| crystal | system | method | remark | initial-state Ga 1s core-level binding energy shift relative to the Ga average in the defect-free film [eV] | Ga 1s binding energy shift without final-state effects, relative to the same atom in the absence of the defect [eV] |
|---|---|---|---|---|---|
| underdense amorphous InGaZnO4 of density 4.75 g/cm³ | Ga atom (bonded to 4 O; 2.94 Å from the defect) at interstitial H (charge +1; as a hydroxyl; nearest metals Zn at 2.3 Å, Zn at 2.4 Å, In at 2.6 Å, Zn at 2.7 Å and Ga at 2.9 Å) | DFT (r2SCAN) | not checked against measurements; a learned potential made the glass; without the cell's charged background, about 0.2 eV higher per unit of positive charge; with the core hole its sign may differ | 0.29 | 0.15 |